wurtzite CdSe(10-10) slab in P63mc, 7.5 Å film by r²SCAN+D4 (remark: doubtful: it includes the strain energy of another functional's geometry) => surface formation energy 0.39 J m-2
Sb3Se2S in P1 by HSE06+D3(BJ) => calculated electronic band gap 0.00 eV
Pt5S5Se3Te2 in P3m1, neutral S antisite on the Pt site (SPt) (site 3 of 5), 45-atom cell by r2SCAN => electronic DOS in a window of about ±0.4 eV centered on the Fermi energy 0.257 states/eV per atom
YFBr2, neutral F-site vacancy (VF) in a sheet, 36-atom cell by HSE06 => electron affinity 3.25 eV
GeAs2Te4 in R-3m, Au substituting for Ge, 1 in 4 by HSE06 (remark: doubtful: it includes the strain energy of another functional's geometry) => substitution energy 0.46 eV
In5AlAs3Sb3 in Amm2, (010) surface, 8.6 Å film by r2SCAN => electronic DOS in a window of about ±0.2 eV centered on the Fermi energy 0.395 states/eV per atom
K2PbO3 in Cmc21 by HISS => calculated width of the largest electronic gap close to E_F 3.377 eV, calculated energy of the lowest unoccupied state relative to the highest occupied state 3.377 eV
Mg3BN3 in P4/mmm, substitutional Au on the Mg site (AuMg) (5-fold site), 1 in 24 by HSE06 (remark: doubtful) => M_tot per cell 0.979 μ_B
InGa2Al4N7 in R3m, substitutional S on the N site (SN) (site 5 of 7), 1 in 21 by PBEsol => substitution energy 2.21 eV
Nb4Mo5 in P-3m1, substitutional Ta on the Nb site (TaNb) (next to 8 Mo and 6 Nb), 1 in 16 by PBEsol => substitution energy -0.17 eV
Zr5TiPd10 in I4mm by PET-OMat-S (machine-learned potential) => bulk modulus K 143 GPa
MoPO5 in P4/n by HSE06@PBE => calculated energy of the lowest unoccupied state relative to the highest occupied state 2.377 eV, maximum atom-resolved spin moment 0.821 μ_B
Ca4MgIn3 in R-3m by LDA => electronic DOS in a window of about ±0.4 eV centered on the Fermi energy 0.529 states/eV per atom
GeI2 in P63mc, substitutional Pb on the Ge site (PbGe), 1 in 8 by SevenNet-l3i5 (machine-learned potential) (remark: doubtful: it includes the strain energy of another functional's geometry) => substitution energy -0.86 eV
Au3InSb2(110) slab in I4/mmm, 11.2 Å film by r²SCAN+SOC => electronic DOS in a window of about ±0.2 eV centered on the Fermi energy 0.438 states/eV per atom
SnZnS2 in Cm, free-standing 2D crystal, 2 layers by rVV10 (remark: doubtful) => electron affinity 4.46 eV